Computed values

At the HSE06 hybrid DFT level, NaLi2Mn(CO3)(PO4) (P-1) shows a calculated band-gap energy of 5.33 eV. At the r2SCAN meta-GGA level, Mn3RhAs4 (P2/m) shows a K0 of 90 GPa. According to r2SCAN meta-GGA, triclinic rubidium technetium oxide RbTcO3 (P-1) has a net magnetization of 0.00 Bohr magnetons per atom. At the r2SCAN meta-GGA level, tetragonal Hf-In compound Hf5In3 (P4/mmm) shows a bulk resistivity times mean free path along the axis where the product is largest of 33.8 ×10⁻¹⁶ Ω m². According to r2SCAN meta-GGA, monoclinic LiGeTaO5 (P2_1/c) has a hydrostatic pressure coefficient of the energy gap of 15.8 meV/GPa, a calculated derivative of the band gap with respect to ln V of -1.80 eV, a calculated volume deformation potential of the minimum direct band gap of -1.80 eV and a bulk modulus of 114 GPa. At the r2SCAN meta-GGA level, hexagonal Ca-Au-Ga compound CaAuGa (P-6m2) shows an average Bader charge of Ca of 1.42 e, an average Bader charge of Au of -1.26 e and an average Bader charge of Ga of -0.16 e. According to r2SCAN meta-GGA, monoclinic strontium hafnium zirconium phosphide Sr2HfZrP4 (P2/m) has a K0 of 82 GPa. At the r2SCAN meta-GGA level, Li4Pt3O8 (R-3m) shows an average Bader charge of Li of 0.90 e, an average Bader charge of Pt of 1.58 e and an average Bader charge of O of -1.04 e. At the r2SCAN+rVV10 shifted to the HSE06 gap level, Rb2BeGeSe4 (Fddd) shows a refractive index at 589 nm for light polarized along a of 2.29, an index of refraction along b at a wavelength of 589 nm of 2.15 and a refractive index along the c axis at 589 nm of 2.12. According to r2SCAN meta-GGA, monoclinic rhodium tin telluride Rh2SnTe (P2_1/c) has an EFG Vzz (Sn) of 13.0 ×10²¹ V/m², a Sn quadrupolar asymmetry parameter ηQ of 0.63, an EFG Vzz (Te) of -9.73 ×10²¹ V/m² and a Te quadrupolar asymmetry parameter ηQ of 0.98. According to r2SCAN+rVV10, tetragonal BaAg2SiSe4 (I-42m) has a hole effective mass in the ab plane of 0.37 m₀ and a mh* (∥ c) of 0.68 m₀. According to r2SCAN meta-GGA, tetragonal yttrium platinum tin germanide YPt7Sn2Ge2 (I4/mmm) has an yttrium 4d density of states at the Fermi energy per eV per yttrium atom of 0.37, a platinum 5d density of states at the Fermi energy per eV per platinum atom of 0.18, a tin 5s density of states at the Fermi energy per eV per tin atom of 0.083, a tin 5p density of states at the Fermi energy per eV per tin atom of 0.34, a germanium 4s density of states at the Fermi energy per eV per germanium atom of 0.049 and a germanium 4p density of states at the Fermi energy per eV per germanium atom of 0.26. According to r2SCAN+U, NiGa2O4 (Imma) has an energy offset ΔE to the next same-spin valence band of 0.17 eV. At the r2SCAN meta-GGA level, orthorhombic Ti-Ni-Rh compound Ti2NiRh5 (Pbam) shows a titanium 3d density of states at the Fermi energy per eV per titanium atom of 0.54, a nickel 3d density of states at the Fermi energy per eV per nickel atom of 0.70 and a rhodium 4d density of states at the Fermi energy per eV per rhodium atom of 0.57. According to r2SCAN+U, CaNi2(PO4)2 (C2/c) has a d ln μ/d ln V of the magnetic moment μ of 0.02 and a bulk modulus of 77.2 GPa. According to r2SCAN+U, cubic lithium nickel manganese oxide Li2NiMn3O8 (P4_332) has a calculated band-gap energy of 2.05 eV.